{"compound": "amorphous SiO2 with 4.1 OH per nm², carrying the product of Ru(chd)(CO)3 → Ru(chd)(CO)2* + CO", "system": "reaction Ru(chd)(CO)2* + H2 → Ru(chd)(CO)(H2)* + CO (with the co-reactant's H-H bond parted), 1.45 nm² cell", "method": "rev-vdW-DF2//r2SCAN+rVV10", "remark": "not checked against measurements; a higher saddle may lie on the way; one patch of a glass that a learned potential made; the precursor's own reaction is doubtful; the slab has a lower form", "activation energy from the adsorbed state [eV]": 1.42, "ΔE‡ relative to the separated reactants [eV]": 1.43, "greatest barrier out of a local minimum on the reaction path [eV]": 1.62}
{"compound": "clean a-Al₂O₃", "system": "ligand transfer O* + NbF5 → O-NbF4* + F*, which hands F to a top Al atom (originally bonded to 3 O), 1.11 nm² cell", "method": "HSE06-D3(BJ)//r2SCAN+rVV10", "remark": "not checked against measurements; a higher saddle may lie on the way; a ligand has nearly transferred in the adsorbed state; one patch of a glass that a learned potential made; other bonds change too", "activation barrier relative to the adsorbed state [eV]": 0.40, "largest cumulative energy rise between any state and a later one on the reaction pathway [eV]": 0.40}
{"compound": "otherwise clean GaAs(110) surface", "system": "reaction H* + H* → H2(g) (recombinative desorption) at two top atoms that surface each other across a trough (Ga-H and As-H), 1.35 nm² cell", "method": "HSE06-D3(BJ)//r2SCAN+rVV10", "remark": "r2SCAN+rVV10 missed its lab check on barriers", "barrier height [eV]": 0.73, "Ea,rev (from adsorbed products) [eV]": 1.02}
{"compound": "β-Si3N4(10-10) with 4.5 NH2 and 4.5 NH per nm²", "system": "etch step (*N)3Si(NH2) + HF(g) + HF(g) → (*N)2SiF(NH2) + *NH + HF(g) (HF breaking the Si-N back bond, with a second HF as the proton's relay), 1.32 nm² cell", "method": "HSE06-D3(BJ)//r2SCAN+rVV10 with a ωB97M-V cluster correction", "remark": "r2SCAN+rVV10 missed its lab check on barriers; a higher saddle may lie on the way; a lower adsorbed state, with the proton already passed, may exist; a lower path may exist; a proton is already shared or passed in the adsorbed state; the saddle covers only a later part of the step", "activation barrier relative to the adsorbed reactants [eV]": 2.01}
{"compound": "otherwise clean silicon (001)-2×1 surface with one phosphorus atom just beneath the site", "system": "reaction H* + H* → H2(g) (recombinative desorption) at neighbouring atoms of two dimers in one row (Si-H and Si-H), 2.36 nm² cell", "method": "rev-vdW-DF2//r2SCAN+rVV10", "remark": "r2SCAN+rVV10 missed its lab check on barriers; a bare dimer is flat rather than buckled in some state; its electronic state is in doubt", "barrier height [eV]": 2.35, "Ea,rev (from adsorbed products) [eV]": 0.10}
{"compound": "Si₀.₅Ge₀.₅(100)-(2×1) slab with every dimer atom bonded to a single H", "system": "etch step (*Ge)2GeF2 + HF(g) → (*Ge)GeF3 + *GeH (HF breaking the Ge-Ge back bond; once the site has reacted with 1 HF), 1.22 nm² cell", "method": "RPBE//r2SCAN+rVV10", "remark": "r2SCAN+rVV10 missed its lab check on barriers; one random arrangement of the alloy", "activation barrier relative to the adsorbed state [eV]": 1.80, "saddle-point energy relative to the separated reactants [eV]": 1.66, "activation barrier in the reverse direction [eV]": 1.41}
{"compound": "otherwise clean Si(001)-2×1 in which one C atom sits in the nearest like top site that has no bond to the site", "system": "reaction SiH3* → SiH2* + H* (decomposition of an adsorbed fragment; the group's H moves to a surface Si atom that is three or more bonds from its site, and its Si atom bonds to a surface Si atom that is bonded to its site) at the two atoms of one dimer (Si-SiH3 and Si-H), 2.36 nm² cell", "method": "r2SCAN+rVV10", "remark": "this method missed its lab check on barriers; a bare dimer is flat rather than buckled in some state; a lower path may exist; a spin crossing wasn't calculated; a structure isn't fully relaxed; its electronic state is in doubt", "barrier height [eV]": 0.94}
{"compound": "bare Mo(110) surface", "system": "reaction Ta(NtBu)(NMe2)3 → Ta(NMe2)3* + NtBu* (Ta(NtBu)(NMe2)3 = (tert-butylimido)tris(dimethylamido)tantalum), 1.12 nm² cell", "method": "RPBE//r2SCAN+rVV10", "remark": "r2SCAN+rVV10 missed its lab check on barriers; crowded by its periodic images", "activation energy from the adsorbed state [eV]": 0.92, "ΔE‡ relative to the separated reactants [eV]": 0.92}